First-principles data

We ran DD-PBE0 on HSE06 geometries on interstitial H next to interstitial H in h-BN (space group P63/mmc) (at the measured lattice, charge -1, spin 1/2, about C2h symmetry) (remark: this charge is never the stable one) and found that its total spin population on the B atoms is 0.38 electrons, its total spin population on the H atoms is 0.41 electrons and its total spin population on the N atoms is 0.21 electrons.